Computed values

| formula | case | method | remark | result |
|---|---|---|---|---|
| the gas-phase reaction GeF4 + NH3 → GeF3(NH2) + HF | - | transition-state theory on PBE0-D3(BJ) | not checked against measurements; the barrier from the reactants' complex may be much higher | common logarithm of the pseudo-unimolecular rate constant in s⁻¹ at 200 °C with the co-reactant at 100 Pa -0.5; common logarithm of the pseudo-unimolecular rate constant in s⁻¹ at 300 °C with the co-reactant at 100 Pa 0.1; common logarithm of the pseudo-unimolecular rate constant in s⁻¹ at 400 °C with the co-reactant at 100 Pa 0.6 |
| the gas-phase reaction ZnCp2 + H2O → ZnCp(OH) + CpH | - | transition-state theory on r2SCAN-D4//PBE0-D3(BJ) | not checked against measurements; the saddle lies below the separated products; the barrier from the reactants' complex may be much higher | common logarithm of the pseudo-unimolecular rate constant in s⁻¹ at 200 °C with the co-reactant at 100 Pa 1.7; common logarithm of the pseudo-unimolecular rate constant in s⁻¹ at 300 °C with the co-reactant at 100 Pa 1.7; common logarithm of the pseudo-unimolecular rate constant in s⁻¹ at 400 °C with the co-reactant at 100 Pa 1.8 |
| gas-phase reaction Hf(MeCp)2Me(OMe) + HF → Hf(MeCp)MeF(OMe) + MeCpH | - | transition-state theory on PBE0-D3(BJ) | not checked against measurements; the barrier from the reactants' complex may be much higher | common logarithm of the pseudo-unimolecular rate constant in s⁻¹ at 200 °C with the co-reactant at 100 Pa -2.0; common logarithm of the pseudo-unimolecular rate constant in s⁻¹ at 300 °C with the co-reactant at 100 Pa -1.2; common logarithm of the pseudo-unimolecular rate constant in s⁻¹ at 400 °C with the co-reactant at 100 Pa -0.7 |
| gas-phase reaction AlBr3 + HF → AlFBr2 + HBr | - | transition-state theory on PBE0-D3(BJ) | not checked against measurements; the saddle lies below the separated products; the reactants first form a complex; the barrier from the reactants' complex may be much higher; at the collision or kT/h limit | common logarithm of the pseudo-unimolecular rate constant in s⁻¹ at 200 °C with the co-reactant at 100 Pa 6.9 |
| gas-phase reaction SeMe2 + H2O → SeMe(OH) + CH4 | - | transition-state theory on PBE0-D3(BJ) | not checked against measurements; the barrier from the reactants' complex may be much higher | common logarithm of the pseudo-unimolecular rate constant in s⁻¹ at 200 °C with the co-reactant at 100 Pa -34.2; common logarithm of the pseudo-unimolecular rate constant in s⁻¹ at 300 °C with the co-reactant at 100 Pa -27.7; common logarithm of the pseudo-unimolecular rate constant in s⁻¹ at 400 °C with the co-reactant at 100 Pa -23.0 |
| the gas-phase reaction TeMe2 + NH3 → TeMe(NH2) + CH4 | - | transition-state theory on CCSD(T)//PBE0-D3(BJ) | not checked against measurements; the barrier from the reactants' complex may be much higher | common logarithm of the pseudo-unimolecular rate constant in s⁻¹ at 200 °C with the co-reactant at 100 Pa -28.8; common logarithm of the pseudo-unimolecular rate constant in s⁻¹ at 300 °C with the co-reactant at 100 Pa -23.3; common logarithm of the pseudo-unimolecular rate constant in s⁻¹ at 400 °C with the co-reactant at 100 Pa -19.4 |
| the gas-phase reaction Zr(OEt)4 + NH3 → Zr(NH2)(OEt)3 + EtOH | - | transition-state theory on CCSD(T)//PBE0-D3(BJ) | not checked against measurements; the saddle lies below the separated products; the barrier from the reactants' complex may be much higher | common logarithm of the pseudo-unimolecular rate constant in s⁻¹ at 200 °C with the co-reactant at 100 Pa -2.3; common logarithm of the pseudo-unimolecular rate constant in s⁻¹ at 300 °C with the co-reactant at 100 Pa -1.5; common logarithm of the pseudo-unimolecular rate constant in s⁻¹ at 400 °C with the co-reactant at 100 Pa -0.9 |
| gas-phase reaction Co(acac)(C2H4)2 + H2 → CoH(C2H4)2 + Hacac | acac: acetylacetonato | transition-state theory on r2SCAN-D4//PBE0-D3(BJ) | not checked against measurements; the saddle lies below the separated products; a ground state's spin is unsure; oxidative addition wasn't searched | common logarithm of the pseudo-unimolecular rate constant in s⁻¹ at 200 °C with the co-reactant at 100 Pa -7.2; common logarithm of the pseudo-unimolecular rate constant in s⁻¹ at 300 °C with the co-reactant at 100 Pa -5.2; common logarithm of the pseudo-unimolecular rate constant in s⁻¹ at 400 °C with the co-reactant at 100 Pa -3.8 |